With r2SCAN, we obtain for Sc4Rh3Ir (I4/mmm) an absorption of a small sphere in water (400 to 700 nm) of 23 μm²/μm³ and an absorption of a small sphere in water (700 to 1350 nm) of 4.8 μm²/μm³.
With HSE06, we obtain for Rb2NbBr5Cl (I4mm) a calculated band gap of 1.5 eV.
Calculations on Ca2Ni3RhGe4 (P-4m2) with r2SCAN yield a bulk modulus of 114 GPa.
Calculations on Pr2Ti2O5S2 (I4/mmm) with r2SCAN shifted to the HSE06 gap yield a refractive index at long wavelengths of 2.39, an electronic permittivity of 5.69, a refractive index at 589 nm of 2.51, a birefringence at long wavelengths of 0.006, a birefringence at 589 nm of 0.015 and an onset of direct absorption at 1 per μm of 2.82 eV.
Calculations on Pt2CuZn6 (C2/m) with r2SCAN yield an absorption of a small sphere in water (400 to 700 nm) of 18 μm²/μm³ and an absorption of a small sphere in water (700 to 1350 nm) of 3.8 μm²/μm³.
With r2SCAN, we obtain for Hf4NiPd (P4/mcc) a quadrupole coupling size (Ni) of 12.1 MHz, a highest NQR line (Ni) of 6.03 MHz, a field gradient Vzz (Pd) of -6.98 ×10²¹ V/m², a field gradient's asymmetry (Pd) of 0.00, a quadrupole coupling size (Pd) of 111 MHz and a highest NQR line (Pd) of 33.4 MHz.
Calculations on Zr2ON2 (P1) with HSE06 yield a calculated band gap of 2.8 eV.
Calculations on KCN4HO5 (Cc) with r2SCAN yield a calculated band gap of 3.3 eV.
Calculations on Ti5VS10 (P-1) with r2SCAN yield a bulk over shear modulus of 1.27, a longitudinal sound speed of 5.86 km/s, a transverse sound speed of 3.64 km/s, a mean sound speed of 4.01 km/s, a Debye temperature of 451 K and a minimum lattice thermal conductivity of 1.0 W/(m K).
Calculations on HgIn (R-3m) with r2SCAN yield a permittivity at 633 nm (ε1) of -17 and a permittivity at 633 nm (ε2) of 15.
With r2SCAN, we obtain for Sr2PdGe2 (C2/m) a colour CIELAB (L*) of 72, a colour CIELAB (a*) of -3, a colour CIELAB (b*) of 3 and a colour CIELAB (C*) of 4.
With r2SCAN, we obtain for Mg3Ag2Ga9 (Immm) a resistivity times mean free path along worst axis of 20.1 ×10⁻¹⁶ Ω m².
Calculations on Rb2CaCu2Cl6 (C2/m) with r2SCAN + SOC yield a r2SCAN gap with the coupling of 2.82 eV.
Calculations on MgZn2-type EuMg2 with r2SCAN yield a log moment slope with log volume of 0.02 and a hydrostatic bulk modulus of 28.8 GPa.
Calculations on Ba3Ga2Te6 (C2/c) with r2SCAN+rVV10 yield a calculated least direct gap with spin-orbit coupling of 1.29 eV.
Calculations on SiP2O7 (P63/m) with r2SCAN shifted to the HSE06 gap yield an onset of direct absorption at 1 per μm of 9.02 eV, a calculated onset above band gap of 0.83 eV, an onset of direct absorption at 10 per μm of 10.02 eV, a direct absorption at 589 nm of 0.00 per μm and an efficiency of an ideal solar cell 0.5 μm thick by direct absorption of 0.0 %.
Calculations on alpha-V2O5 (Pmmn) with r2SCAN+rVV10 yield a shear modulus of 39.8 GPa, a Young's modulus of 102 GPa, a Poisson ratio of 0.29, a density of 3.50 g/cm³, a hydrostatic bulk modulus of 47.7 GPa and a universal anisotropy index of 2.9. Experimentally, it has a density of 3.357 g/cm³ and a bulk modulus of 50 GPa.
Calculations on CuMgP2O7 (P21/c) with r2SCAN shifted to the HSE06 gap yield an onset of direct absorption at 1 per μm of 4.32 eV, a calculated onset above band gap of 0.03 eV, an onset of direct absorption at 10 per μm of 4.51 eV, a direct absorption at 589 nm of 0.00 per μm and an efficiency of an ideal solar cell 0.5 μm thick by direct absorption of 0.0 %.
Calculations on CaNiZnSi2 (I-4m2) with r2SCAN yield a states at the Fermi level of 0.34 per eV per atom.
Calculations on MgAg2Ga8 (C2/m) with r2SCAN yield a mean Bader charge (Mg) of 1.57 e, a mean Bader charge (Ag) of -0.54 e and a mean Bader charge (Ga) of -0.06 e.
With r2SCAN, we obtain for CaAu2S2 (I41/amd) a calculated least direct gap of 1.72 eV and a calculated band gap with spin-orbit coupling of 1.42 eV.
Calculations on SrMg3SiN4 (I41/a) with r2SCAN yield a mean electron mass of 0.35 m_e.
With r2SCAN, we obtain for Mg2GaSbN4 (Pmn21) a field gradient Vzz (Mg) of -0.86 ×10²¹ V/m², a field gradient's asymmetry (Mg) of 0.40, a quadrupole coupling size (Mg) of 4.13 MHz, a highest NQR line (Mg) of 1.20 MHz, a field gradient Vzz (Ga) of 1.46 ×10²¹ V/m² and a field gradient's asymmetry (Ga) of 0.33.
Calculations on La6Mg5Bi (Cmmm) with r2SCAN yield an energy of formation of -0.3 eV/atom.